Simulation summary

Formula & Space group & Method & F_vib including zero-point energy at 50 K [meV atom⁻¹] & F_vib including zero-point energy at 100 K [meV atom⁻¹] & F_vib including zero-point energy at 200 K [meV atom⁻¹] & F_vib including zero-point energy at 298 K [meV atom⁻¹] & F_vib including zero-point energy at 600 K [meV atom⁻¹] & F_vib including zero-point energy at 1000 K [meV atom⁻¹] \\
\hline
K4IrO4 & No. 12 & r²SCAN & 44 & 41 & 24 & -3 & -124 & -342 \\